First-principles data

According to HLE16, indium aluminum selenide (InAlSe$_{2}$) [P$\bar{1}$] has an effective mass of electrons of 0.29 mₑ.